First-principles data

r2SCAN+rVV10 run on anatase TiO2 with 1 Mg for Ti and 1 W for Ti in 8 formula units, lowest arrangement found, stress-free, space group P-42m, the ideal anatase cell's axes a ≤ b (remark: this method missed its lab check) finished: a-axis soft-mode frequency = 215 cm^-1, wavenumber of the soft transverse optical phonon polarised along b = 215 cm^-1, soft-mode frequency along the c axis = 351 cm^-1, relative contribution of the soft mode to the lattice dielectric constant along a = 0.27, fraction of the b-axis ionic permittivity due to the soft mode = 0.27, c-axis soft-mode contribution normalized to the c-axis ionic dielectric constant = 0.88
GGA-PBEsol run on perovskite-type SrTiO₃/SrZrO₃ superlattice with (111) interfaces, alternating 1 and 3 cation layers, zero stress, space group P21/c, pseudocubic axes with a ≤ b ≤ c (remark: the same calculation in r2SCAN+rVV10 missed its lab check; omits the quantum motion that keeps real SrTiO3 non-polar) finished: a-axis soft-mode frequency = 113 cm^-1, wavenumber of the soft transverse optical phonon polarised along b = 97 cm^-1, soft-mode frequency along the c axis = 97 cm^-1, relative contribution of the soft mode to the lattice dielectric constant along a = 0.32, fraction of the b-axis ionic permittivity due to the soft mode = 0.10, c-axis soft-mode contribution normalized to the c-axis ionic dielectric constant = 0.10
LDA run on 8-formula-unit SrTiO₃ perovskite supercell with 6 Sn substituted for Ti, SG P21, 1 SQS cell, unstressed, pc axes a ≤ b ≤ c (remark: the same calculation in r2SCAN+rVV10 missed its lab check; omits the quantum motion that keeps real SrTiO3 non-polar) finished: a-axis soft-mode frequency = 116 cm^-1, wavenumber of the soft transverse optical phonon polarised along b = 149 cm^-1, soft-mode frequency along the c axis = 239 cm^-1, relative contribution of the soft mode to the lattice dielectric constant along a = 0.13, fraction of the b-axis ionic permittivity due to the soft mode = 0.14, c-axis soft-mode contribution normalized to the c-axis ionic dielectric constant = 0.15
LDA run on rutile TiO₂/SiO₂ (100) superlattice, fully relaxed P2/m cell, 5/1 cation-plane repeat, ideal rutile coordinate system (remark: the same calculation in r2SCAN+rVV10 missed its lab check; undoped rutile TiO2 comes out much too soft) finished: a-axis soft-mode frequency = 159 cm^-1, wavenumber of the soft transverse optical phonon polarised along b = 191 cm^-1, soft-mode frequency along the c axis = 144 cm^-1, relative contribution of the soft mode to the lattice dielectric constant along a = 0.14, fraction of the b-axis ionic permittivity due to the soft mode = 0.65, c-axis soft-mode contribution normalized to the c-axis ionic dielectric constant = 0.66
GGA-PBEsol run on rock-salt MgO, (111) film at +2% biaxial strain, space group R-3m, pseudocubic axes a ≤ b ≤ c (remark: the same calculation in r2SCAN+rVV10 missed its lab check; r2SCAN+rVV10 missed a lab check of how strain shifts anatase's soft mode) finished: a-axis soft-mode frequency = 359 cm^-1, wavenumber of the soft transverse optical phonon polarised along b = 359 cm^-1, soft-mode frequency along the c axis = 359 cm^-1, relative contribution of the soft mode to the lattice dielectric constant along a = 0.33, fraction of the b-axis ionic permittivity due to the soft mode = 0.33, c-axis soft-mode contribution normalized to the c-axis ionic dielectric constant = 0.33
LDA run on 4-formula-unit SrTiO₃ perovskite supercell with 1 Zr substituted for Ti, (111) film clamped to the lattice of SrRuO3, space group P1, pseudocubic axes a ≤ b ≤ c (remark: the same calculation in r2SCAN+rVV10 missed its lab check; for one orientation of the dopants; the cell is polar, so this may be a frozen ferroelectric's response; r2SCAN+rVV10 missed a lab check of how strain shifts anatase's soft mode; omits the quantum motion that keeps real SrTiO3 non-polar) finished: a-axis soft-mode frequency = 52 cm^-1, wavenumber of the soft transverse optical phonon polarised along b = 69 cm^-1, soft-mode frequency along the c axis = 148 cm^-1, relative contribution of the soft mode to the lattice dielectric constant along a = 0.41, fraction of the b-axis ionic permittivity due to the soft mode = 0.18, c-axis soft-mode contribution normalized to the c-axis ionic dielectric constant = 0.12
GGA-PBEsol run on perovskite-type SrTiO₃/SrHfO₃ superlattice with (111) interfaces, alternating 3 and 1 cation layers, zero stress, space group P1̄, pseudocubic axes with a ≤ b ≤ c (remark: the same calculation in r2SCAN+rVV10 missed its lab check; omits the quantum motion that keeps real SrTiO3 non-polar) finished: a-axis soft-mode frequency = 52 cm^-1, wavenumber of the soft transverse optical phonon polarised along b = 52 cm^-1, soft-mode frequency along the c axis = 52 cm^-1, relative contribution of the soft mode to the lattice dielectric constant along a = 0.14, fraction of the b-axis ionic permittivity due to the soft mode = 0.88, c-axis soft-mode contribution normalized to the c-axis ionic dielectric constant = 0.44
LDA run on anatase-type TiO₂ with Ti-site co-doping by 1 La and 1 Sb per 8 formula units, most stable arrangement identified, P1 cell fully relaxed at 0 GPa, ideal anatase axis convention with a ≤ b (remark: the same calculation in r2SCAN+rVV10 missed its lab check; the cell is polar, so this may be a frozen ferroelectric's response) finished: a-axis soft-mode frequency = 247 cm^-1, wavenumber of the soft transverse optical phonon polarised along b = 37 cm^-1, soft-mode frequency along the c axis = 243 cm^-1, relative contribution of the soft mode to the lattice dielectric constant along a = 0.14, fraction of the b-axis ionic permittivity due to the soft mode = 0.31, c-axis soft-mode contribution normalized to the c-axis ionic dielectric constant = 0.11
LDA run on TiO₂ in the anatase structure with Ti-site substitution of 4 Sn per 8 f.u., single quasirandom supercell with P2221 symmetry at zero stress, a ≤ b along the ideal anatase axes (remark: the same calculation in r2SCAN+rVV10 missed its lab check) finished: a-axis soft-mode frequency = 45 cm^-1, wavenumber of the soft transverse optical phonon polarised along b = 45 cm^-1, soft-mode frequency along the c axis = 369 cm^-1, relative contribution of the soft mode to the lattice dielectric constant along a = 0.14, fraction of the b-axis ionic permittivity due to the soft mode = 0.14, c-axis soft-mode contribution normalized to the c-axis ionic dielectric constant = 0.21
LDA run on rutile TiO₂ with 1 Ti replaced by Zr in a supercell of 8 formula units, (110) film coherently strained to IrO₂, space group P1, ideal rutile axes with a ≤ b (remark: the same calculation in r2SCAN+rVV10 missed its lab check; for one orientation of the dopants; the cell is polar, so this may be a frozen ferroelectric's response; r2SCAN+rVV10 missed a lab check of how strain shifts anatase's soft mode; undoped rutile TiO2 comes out much too soft) finished: a-axis soft-mode frequency = 50 cm^-1, wavenumber of the soft transverse optical phonon polarised along b = 50 cm^-1, soft-mode frequency along the c axis = 45 cm^-1, relative contribution of the soft mode to the lattice dielectric constant along a = 0.24, fraction of the b-axis ionic permittivity due to the soft mode = 0.16, c-axis soft-mode contribution normalized to the c-axis ionic dielectric constant = 0.51
LDA run on SrHfO₃ perovskite (1 Sr_Hf + 1 O vacancy per 8 f.u.), lowest-energy configuration found, zero stress, space group P1, pseudocubic axes with a ≤ b ≤ c (remark: the same calculation in r2SCAN+rVV10 missed its lab check) finished: a-axis soft-mode frequency = 136 cm^-1, wavenumber of the soft transverse optical phonon polarised along b = 196 cm^-1, soft-mode frequency along the c axis = 205 cm^-1, relative contribution of the soft mode to the lattice dielectric constant along a = 0.09, fraction of the b-axis ionic permittivity due to the soft mode = 0.09, c-axis soft-mode contribution normalized to the c-axis ionic dielectric constant = 0.11
GGA-PBEsol run on 8-formula-unit SrTiO₃ perovskite supercell with 4 Ba substituted for Sr, one quasi-random cell, (111) film at +2% biaxial strain, space group Cc, pseudocubic axes a ≤ b ≤ c (remark: the same calculation in r2SCAN+rVV10 missed its lab check; for one orientation of the dopants; the cell is polar, so this may be a frozen ferroelectric's response; r2SCAN+rVV10 missed a lab check of how strain shifts anatase's soft mode; omits the quantum motion that keeps real SrTiO3 non-polar) finished: a-axis soft-mode frequency = 140 cm^-1, wavenumber of the soft transverse optical phonon polarised along b = 127 cm^-1, soft-mode frequency along the c axis = 127 cm^-1, relative contribution of the soft mode to the lattice dielectric constant along a = 0.20, fraction of the b-axis ionic permittivity due to the soft mode = 0.23, c-axis soft-mode contribution normalized to the c-axis ionic dielectric constant = 0.23
LDA run on 8-formula-unit BaTiO₃ perovskite supercell with 1 Hf substituted for Ti, equilibrium R3m lattice, pseudocubic axes a, b, c from shortest to longest (remark: the same calculation in r2SCAN+rVV10 missed its lab check; the cell is polar, so this may be a frozen ferroelectric's response) finished: a-axis soft-mode frequency = 168 cm^-1, wavenumber of the soft transverse optical phonon polarised along b = 168 cm^-1, soft-mode frequency along the c axis = 168 cm^-1, relative contribution of the soft mode to the lattice dielectric constant along a = 0.29, fraction of the b-axis ionic permittivity due to the soft mode = 0.29, c-axis soft-mode contribution normalized to the c-axis ionic dielectric constant = 0.29
GGA-PBEsol run on Ba₂TiO₄ (Ruddlesden-Popper), (001) film at 0% biaxial strain, space group Fmm2, the ideal Ruddlesden-Popper cell's axes a ≤ b (remark: the same calculation in r2SCAN+rVV10 missed its lab check; functionals disagree on whether it's polar; the cell is polar, so this may be a frozen ferroelectric's response; r2SCAN+rVV10 missed a lab check of how strain shifts anatase's soft mode) finished: a-axis soft-mode frequency = 92 cm^-1, wavenumber of the soft transverse optical phonon polarised along b = 92 cm^-1, soft-mode frequency along the c axis = 183 cm^-1, relative contribution of the soft mode to the lattice dielectric constant along a = 0.62, fraction of the b-axis ionic permittivity due to the soft mode = 0.62, c-axis soft-mode contribution normalized to the c-axis ionic dielectric constant = 0.51
GGA-PBEsol run on rutile TiO₂ with 1 Ti replaced by Hf in a supercell of 8 formula units, coherent (101) epilayer on MoO₂ substrate, SG P1, ideal rutile crystal axes (remark: the same calculation in r2SCAN+rVV10 missed its lab check; for one orientation of the dopants; the cell is polar, so this may be a frozen ferroelectric's response; r2SCAN+rVV10 missed a lab check of how strain shifts anatase's soft mode; undoped rutile TiO2 comes out much too soft) finished: a-axis soft-mode frequency = 54 cm^-1, wavenumber of the soft transverse optical phonon polarised along b = 54 cm^-1, soft-mode frequency along the c axis = 88 cm^-1, relative contribution of the soft mode to the lattice dielectric constant along a = 0.13, fraction of the b-axis ionic permittivity due to the soft mode = 0.19, c-axis soft-mode contribution normalized to the c-axis ionic dielectric constant = 0.35
r2SCAN+rVV10 run on anatase cell of 8 TiO₂ units with lanthanum replacing 2 of the titanium atoms and 2 Li in the interstices, lowest-energy configuration found, relaxed to zero stress, space group P1̄, parent anatase axes with a ≤ b (remark: this method missed its lab check; the anatase cell is partly reconstructed) finished: a-axis soft-mode frequency = 105 cm^-1, wavenumber of the soft transverse optical phonon polarised along b = 174 cm^-1, soft-mode frequency along the c axis = 138 cm^-1, relative contribution of the soft mode to the lattice dielectric constant along a = 0.16, fraction of the b-axis ionic permittivity due to the soft mode = 0.16, c-axis soft-mode contribution normalized to the c-axis ionic dielectric constant = 0.11